Calculated properties

Formula	Symmetry	Theory	Result
TlCeZnSe3	Cmcm	r2SCAN+rVV10	thallium 6s occupation number per atom 1.9; mean energy of the filled thallium 6s states measured from the valence band edge -5.27 eV; thallium 6p occupation number per atom 0.9; cerium 5d occupation number per atom 1.8; cerium 4f occupation number per atom 1.3; mean energy of the filled cerium 4f states measured from the valence band edge -0.25 eV
NbSbO4	Cm	r2SCAN	oxygen 2p occupation number per atom 4.9; mean energy of the filled oxygen 2p states measured from the valence band edge -3.12 eV
Rh2ZnGa2	P4/mbm	r2SCAN	gallium 4p occupation number per atom 2.3; mean energy of the filled gallium 4p states measured from the Fermi level -4.02 eV
Tl4ThTe4	C2/m	r2SCAN+rVV10	thallium 6s occupation number per atom 1.8; mean energy of the filled thallium 6s states measured from the valence band edge -4.87 eV; thallium 6p occupation number per atom 1.1; thorium 6d occupation number per atom 2.4; thorium 5f occupation number per atom 0.6; mean energy of the filled thorium 5f states measured from the valence band edge -1.06 eV
LaInMo2O8	P-3m1	r2SCAN+U	indium 5p occupation number per atom 0.4; mean energy of the filled indium 5p states measured from the valence band edge -3.21 eV; molybdenum 4d occupation number per atom 3.4; mean energy of the filled molybdenum 4d states measured from the valence band edge -4.26 eV; oxygen 2p occupation number per atom 4.7; mean energy of the filled oxygen 2p states measured from the valence band edge -2.61 eV
SrScZn17	R3m	r2SCAN	scandium 3d occupation number per atom 2.3; mean energy of the filled scandium 3d states measured from the Fermi level -1.48 eV; zinc 3d occupation number per atom 10; mean energy of the filled zinc 3d states measured from the Fermi level -7.76 eV
KDy(CO3)2	C2/c	r2SCAN	oxygen 2p occupation number per atom 4.8; mean energy of the filled oxygen 2p states measured from the valence band edge -3.10 eV
Sr3Au4Ge4	Immm	r2SCAN	gold 5d occupation number per atom 9.6; mean energy of the filled gold 5d states measured from the Fermi level -5.03 eV; germanium 4s occupation number per atom 1.7; mean energy of the filled germanium 4s states measured from the Fermi level -8.33 eV; germanium 4p occupation number per atom 3.3; mean energy of the filled germanium 4p states measured from the Fermi level -2.77 eV
Rh5Ga2Al	Pbam	r2SCAN	rhodium 4d occupation number per atom 8.3; mean energy of the filled rhodium 4d states measured from the Fermi level -2.59 eV; gallium 4s occupation number per atom 1.1; mean energy of the filled gallium 4s states measured from the Fermi level -7.42 eV; gallium 4p occupation number per atom 2.1; mean energy of the filled gallium 4p states measured from the Fermi level -4.00 eV
CoPtTe4	P2/m	r2SCAN+rVV10	tellurium 5p occupation number per atom 4.1; mean energy of the filled tellurium 5p states measured from the Fermi level -3.46 eV
LiAgI2Br6	P-1	r2SCAN+rVV10	silver 4d occupation number per atom 9.5; mean energy of the filled silver 4d states measured from the valence band edge -4.39 eV; iodine 5p occupation number per atom 4.8; mean energy of the filled iodine 5p states measured from the valence band edge -2.09 eV; bromine 4p occupation number per atom 5.3; mean energy of the filled bromine 4p states measured from the valence band edge -2.06 eV
Na3Au(S2O3)2·2H2O	P21/c	r2SCAN	gold 5d occupation number per atom 9.6; mean energy of the filled gold 5d states measured from the valence band edge -2.29 eV; hydrogen 1s occupation number per atom 0.4; mean energy of the filled hydrogen 1s states measured from the valence band edge -7.52 eV; sulfur 3p occupation number per atom 2.9; mean energy of the filled sulfur 3p states measured from the valence band edge -3.25 eV
ZnSnF6	R-3	r2SCAN	zinc 3d occupation number per atom 10; mean energy of the filled zinc 3d states measured from the valence band edge -2.20 eV; tin 5s occupation number per atom 0.5; mean energy of the filled tin 5s states measured from the valence band edge -6.22 eV; tin 5p occupation number per atom 0.6; mean energy of the filled tin 5p states measured from the valence band edge -3.59 eV
BaRhO3	P63/mmc	r2SCAN	barium 5p occupation number per atom 5.9; mean energy of the filled barium 5p states measured from the Fermi level -11.84 eV; rhodium 4d occupation number per atom 7.0; mean energy of the filled rhodium 4d states measured from the Fermi level -3.82 eV; oxygen 2p occupation number per atom 5.0; mean energy of the filled oxygen 2p states measured from the Fermi level -3.42 eV
K2CdTl3	Cm	r2SCAN	thallium 6p occupation number per atom 2.2; mean energy of the filled thallium 6p states measured from the Fermi level -1.93 eV
Ba3Ag4As4	Immm	r2SCAN+rVV10	barium 5p occupation number per atom 6.0; mean energy of the filled barium 5p states measured from the Fermi level -13.57 eV; silver 4d occupation number per atom 9.9; mean energy of the filled silver 4d states measured from the Fermi level -4.74 eV; arsenic 4s occupation number per atom 1.8; mean energy of the filled arsenic 4s states measured from the Fermi level -10.60 eV